First-principles data

We ran GGA-PBE on a neutral Mg-on-Al antisite defect (MgAl) in rhombohedral MgInAlO4 [R3m, no. 160] (simulation box of 28 atoms) and found that its calculated widest band gap in the vicinity of the Fermi level is 2.823 eV and its calculated energy gap between occupied and unoccupied states is 0.000 eV.

When cotunnite-type CaH2 [Pnma, no. 62] is calculated with HSE06@PBE, the calculated widest band gap in the vicinity of the Fermi level is 4.200 eV and the calculated energy gap between occupied and unoccupied states is 4.200 eV.

When Mo4S7Te [Pm] is calculated with r2SCANh, the calculated widest band gap in the vicinity of the Fermi level is 1.179 eV and the calculated energy gap between occupied and unoccupied states is 1.179 eV.

We ran HSE06@PBE on half-Heusler TaRuSb and found that its calculated widest band gap in the vicinity of the Fermi level is 1.402 eV and its calculated energy gap between occupied and unoccupied states is 1.402 eV.